Calculated properties

## ordered In0.75Ga0.25As [P-43m], lead incorporated on the gallium sublattice, 1/4 substitution
DFT (PBEsol) results
remark: doubtful: it includes the strain energy of another functional's geometry
substitution energy E_sub: 1.2 eV

## ordered WGe0.75Si1.25 [Amm2], tin incorporated on the germanium sublattice (site 2 of 3), 1/6 substitution
PET-OMat-S (machine-learned potential) results
substitution energy E_sub: 1.1 eV

## NiSi2 [Fm-3m], gold incorporated on the nickel sublattice, 1/8 substitution
PET-OMat-S (machine-learned potential) results
substitution energy E_sub: 2.3 eV

## Sr2MgReO6 [Fm-3m], sulfur incorporated on the oxygen sublattice, 1/24 substitution
SevenNet-l3i5 (machine-learned potential) results
substitution energy E_sub: 3.6 eV

## Ba3N [P63/mcm], La substituting for Ba, 1 in 18
PET-OMAD-S (machine-learned potential) results
substitution energy E_sub: 0.0 eV

## ordered Al0.25In0.75P [P-43m], mercury incorporated on the aluminum sublattice, 1/4 substitution
PET-MAD-S 1.6+D3(BJ) (machine-learned potential) results
substitution energy E_sub: 1.8 eV

## wurtzite H4NF, carbon incorporated on the nitrogen sublattice, 1/6 substitution
LAK results
remark: doubtful: it includes the strain energy of another functional's geometry
substitution energy E_sub: 4.3 eV

## TaZrCN [P4/mmm], Se substituting for N, 1 in 8
DFT (PBEsol) results
substitution energy E_sub: 4.8 eV

## Ag6AlBi [Pmm2], Si substituting for Al, 1 in 4
MACE-MPA-0 (machine-learned potential) results
substitution energy E_sub: 1.0 eV

## Ga7AsSb6 [Cm], tin incorporated on the antimony sublattice (site 3 of 6), 1/18 substitution
PET-OMat-S (machine-learned potential) results
substitution energy E_sub: 0.6 eV

## fluorite-type PtAl2 [Fm-3m], germanium incorporated on the aluminum sublattice, 1/16 substitution
PET-MAD-S 1.6 (machine-learned potential) results
substitution energy E_sub: 0.8 eV

## ordered Hf0.5Ti0.5O2 [Pmma], palladium incorporated on the titanium sublattice, 1/4 substitution
MACE-MPA-0 (machine-learned potential) results
substitution energy E_sub: 9.0 eV

## SrPd2Ge2 [I4/mmm], lanthanum incorporated on the strontium sublattice, 1/5 substitution
DFT-LDA results
remark: doubtful: it includes the strain energy of another functional's geometry
substitution energy E_sub: -0.5 eV

## GeSi5 [P-3m1], Sb substituting for Ge, 1 in 6
TPSS results
remark: doubtful: it includes the strain energy of another functional's geometry
substitution energy E_sub: 1.2 eV

## VSiC2 [P3m1], indium incorporated on the silicon sublattice (site 2 of 2), 1/8 substitution
r²SCAN+SOC results
remark: doubtful: it includes the strain energy of another functional's geometry
substitution energy E_sub: 3.0 eV

## ordered Mg0.5Zn0.5O [Pm], gallium incorporated on the zinc sublattice (site 1 of 3), 1/6 substitution
SevenNet-0 (machine-learned potential) results
substitution energy E_sub: 1.1 eV

## NaSrAs [P-62m], Te substituting for As (next to 6 Na and 3 Sr), 1 in 9
PET-OMat-S (machine-learned potential) results
substitution energy E_sub: -0.5 eV

## Zr3ScN4 [Pm-3m], B substituting for N (next to 2 Sc and 4 Zr), 1 in 16
SevenNet-l3i5 (machine-learned potential) results
substitution energy E_sub: 2.4 eV

## B1 HfC, tungsten incorporated on the hafnium sublattice, 1/16 substitution
DFT (PBE) results
remark: doubtful
substitution energy E_sub: 1.8 eV

## Tc [Fm-3m], Ru substituting for Tc, 1 in 27
LAK results
remark: doubtful: it includes the strain energy of another functional's geometry
substitution energy E_sub: 0.1 eV

## InAl3O6 [R3], Pb substituting for Al (site 3 of 3), 1 in 12
PET-OMat-S (machine-learned potential) results
substitution energy E_sub: 7.8 eV

## Sc2InAlN4 [Pmm2], Sn substituting for Al, 1 in 4
MACE-MPA-0 (machine-learned potential) results
substitution energy E_sub: 3.2 eV

## In2Al3Sb5 [Cm], Pb substituting for Al (site 1 of 3), 1 in 9
DFT (PBEsol) results
remark: doubtful: it includes the strain energy of another functional's geometry
substitution energy E_sub: 0.9 eV

## Ga4Al3As7 [R3m], silicon incorporated on the aluminum sublattice (site 2 of 3), 1/9 substitution
DFT (PBEsol) results
remark: doubtful: it relaxed to a cell whose proportions differ from the given one's by over 8%
substitution energy E_sub: 1.6 eV